compound, system, theory, remark, result
PH_ads → H_ads + P_ads on the (110) surface of molybdenum, -, r2SCAN+rVV10//rev-vdW-DF2, not checked against measurements, reaction energy at infinite separation of the adsorbed species -0.80 eV
the reaction RuCl2(CO)2* → RuCl2(CO)* + CO* on Ru/Si-terminated CsCl-type RuSi(110), -, r2SCAN+rVV10//rev-vdW-DF2, this method puts whole depositions too far uphill, reaction energy at infinite separation of the adsorbed species -0.06 eV
elementary step W(C2H4)Cl4* + * → WCl4* + C2H4* on W(110), -, RPBE//rev-vdW-DF2, this method puts whole depositions too far uphill, reaction energy at infinite separation of the adsorbed species -0.43 eV
organosilicate glass (SiCOH) with one methyl group to each Si (modelled as Si22C22O33H66), "reaction Si-CH3 + H2 → Si-H + CH4 of one molecule with one Si-CH3 bond, at one 1.84 Å bond picked as typical, with the attacked Si bonded to 3 O and 1 C, and the leaving C to 3 H and 1 Si at angles of 111°, 111° and 111° to the bond", PBE0-D3(BJ) on r2SCAN+rVV10 geometries, the same calculation in r2SCAN+rVV10 missed its lab check on reaction energies; the glass is a bond-switching model, overall reaction energy from the separated molecule and glass to the reacted glass and gaseous by-product (negative if exothermic) -0.07 eV
the reaction CH3C* → CH2C* + H* on Al/Rh-terminated RhAl(110), -, rev-vdW-DF2, not checked against measurements, reaction energy at infinite separation of the adsorbed species -0.04 eV
Cu2O(100) with 5.6 bridging OH per 100 Å² (model for the native oxide on copper), "reaction Ru(EtCp)2 → C14H17Ru* + H* (by C-H scission, and then H2O leaves to the gas; Ru(EtCp)2 = bis(ethylcyclopentadienyl)ruthenium) at a full inhibitor layer of ethanol (bound by EtOH + OH* → C2H5O* + H2O; 5.6 per nm²), less one molecule per cell,, cell footprint 1.43 nm²", HSE06-D3(BJ)//r2SCAN+rVV10, not checked against measurements, "energy of the adsorbed products relative to the separated reactants 0.64 eV; reaction energy including product desorption, relative to the separated reactants 0.91 eV"
Ta(HI)NI* dissociation into TaNI* + HI* on the nitrogen-terminated (10-11) surface of ε-TaN, -, RPBE//rev-vdW-DF2, this method puts whole depositions too far uphill, reaction energy at infinite separation of the adsorbed species -0.23 eV
bare NiO(100), "etch step F2(g) → 2 F (each on 1 Ni) (F2 breaking its F-F bond), 1.38 nm² cell", HSE06-D3(BJ)//r2SCAN+rVV10, not checked against measurements; no Hubbard U, ΔE_rxn (separated reactants → product) -2.07 eV
H transfer from H2O* to hfac* to form Hhfac* and OH* on the Ir(211) surface, "Hhfac: hexafluoroacetylacetone (enol), hfac: hexafluoroacetylacetonate", optB88-vdW//rev-vdW-DF2, not checked against measurements, reaction energy at infinite separation of the adsorbed species -0.32 eV
reaction TiCpN* + H* → TiN* + CpH* on N/Ti-terminated TiN(100), -, RPBE//rev-vdW-DF2, this method puts whole depositions too far uphill, reaction energy at infinite separation of the adsorbed species 1.98 eV
the reaction SiHBr2* → SiBr2* + H* on Si-terminated C49-TiSi2(021) (axes a < c < b), -, rev-vdW-DF2, not checked against measurements, reaction energy at infinite separation of the adsorbed species -0.24 eV
pristine Ru(0001), "reaction Ru(dmbd)(CO)3 → C9H9O3Ru* + H* (by C-H scission; Ru(dmbd)(CO)3 = tricarbonyl(2,3-dimethylbutadiene)ruthenium) at a full inhibitor layer of butanal (bound by butanal → C4H7O* + ½ H2; 3.8 per nm²), cell footprint 1.57 nm²", r2SCAN+rVV10, "not checked against measurements; a product has no bond to the surface, and might desorb; the inhibitors move aside, over an unknown barrier", energy of the adsorbed products relative to the separated reactants 0.48 eV
non-crystalline HfAl2O5, "reaction Al-O + HF → Al-F + H-O of one molecule with one Al-O bond, minimum encountered when sampling such bonds", PBE0-D3(BJ) on r2SCAN+rVV10 geometries, the same calculation in r2SCAN+rVV10 missed its lab check on reaction energies; a learned potential made the glass; the search is unsure in glasses with a metal; includes a lasting rearrangement of the glass, "ΔrE relative to the infinitely separated molecule and glass, negative if exoergic -1.50 eV"
CH3NC* + O* → CH2NC* + OH* on Cu(111), -, optB88-vdW//rev-vdW-DF2, not checked against measurements, reaction energy at infinite separation of the adsorbed species 0.27 eV
reaction Ti(N(CH3)2)(Cp)* → Ti(Cp)* + N(CH3)2* on Al-terminated Al3Ti(110), -, optB88-vdW//rev-vdW-DF2, this method puts whole depositions too far uphill, reaction energy at infinite separation of the adsorbed species -0.03 eV
reaction SiH2OC(CH3)(CHC(CH3)(O))* → SiHOC(CH3)(CHC(CH3)(O))* + H* on Ni/Si-terminated NiSi(010) (axes b < a < c), -, r2SCAN+rVV10//rev-vdW-DF2, not checked against measurements, reaction energy at infinite separation of the adsorbed species 0.03 eV